Calculated properties

formula	case	method	remark	rise of the departing fragment at a time of 123.25 fs [Å]	rise of the departing fragment at a time of 153.25 fs [Å]	rise of the departing fragment at a time of 204.25 fs [Å]	rise of the departing fragment at a time of 303.25 fs [Å]
reconstructed, initially unterminated m-HfO2(001) with S substituting for O (8.5 per nm²)	recoil ejection of Hf from the surface, kick along the outward normal to the Hf atom, which has 2 Hf-O and 4 Hf-S bonds to the surface and lies 1.38 Å below the highest atom, 1.06 nm² cell at 0 K, one trajectory after a recoil of 14.1 eV, the departing fragment being the kicked atoms with any ligands that hung on them, less any that have broken away	r2SCAN molecular dynamics	may be off, as the trajectory didn't conserve energy well	3.50	4.01	4.50	5.01